Compound; System; Method; Remark; C_Q(⁷¹Ga) [MHz]; Asymmetry parameter of the nuclear quadrupole interaction
InGaZnO4 quenched into the amorphous state at 3 K ps⁻¹; "Ga atom (bonded to 5 O; 3.50 Å from the defect) at an O vacancy (charge 0; the missing O was bonded to 1 In, 1 Ga and 2 Zn; nearest metals In at 1.5 Å, Ga at 1.8 Å, Zn at 2.2 Å, Zn at 2.7 Å and Ga at 3.5 Å)"; r2SCAN meta-GGA; "such values missed their lab check; a learned potential made the glass; includes a lasting rearrangement of the glass"; -10.9; 0.42